| compound | symmetry | system | method | electronic DOS in a window of about ±0.4 eV centered on the Fermi energy [states/eV per atom] |
|---|---|---|---|---|
| Ca2AgGa6Sn | C222, #21 | Sr atom occupying a Ca lattice site (SrCa), 1 in 6 | PBEsol | 0.257 |